Ta4CN (C2/m) / DFT (PBEsol) / frequency of the lowest Γ-point optical mode (negative values denote imaginary frequencies) 116.0 cm^-1